CuCoVO6 (P21) by DFT (r2SCAN) → calculated band gap 0.19 eV
tetragonal ScCo4Si2 (P4_2/mnm, no. 136) by DFT (r2SCAN) → formation energy from the elements -0.45 eV atom⁻¹
Na3Pt4Ge4 (I-43m) by DFT (r2SCAN) → formation energy from the elements -0.55 eV atom⁻¹
trigonal Ti2SnO6 (P-31m, no. 162), F_i by r2SCAN, against HSE06's band edges → donor ionization energy 1.42 eV, trap depth of the deepest defect level, relative to the nearest band edge 1.42 eV, acceptor energy level EA measured from the top of the valence band 2.05 eV
hexagonal HfRuIrIn (P6_3mc, no. 186) by DFT (r2SCAN) (remark: the magnetic order is undecided) → maximum on-site magnetic moment 0.29 Bohr magnetons, volume magnetization μ0M 0.07 T, magnitude of the spin polarisation P at the Fermi energy 12 %, E(lowest non-FM order) − E(FM) 0.0 meV per magnetic atom
monoclinic Pd5Pb(001) surface (C2/m, no. 12), slab: large by RPBE → RPBE adsorption energy of H 0.12 eV, RPBE adsorption energy of S 0.05 eV, RPBE adsorption energy difference E_ads(H) − E_ads(S) 0.07 eV
orthorhombic Mg4NiO5 (Fdd2, no. 43) by DFT (r2SCAN) → decomposition energy ΔEd (compound minus competing phases) 85 meV per atom
tetragonal BiCu16Ga8Al7Te32 (P-4, no. 81) by HSEsol → density 5.79 g cm⁻³, decomposition energy ΔEd (compound minus competing phases) 15 meV per atom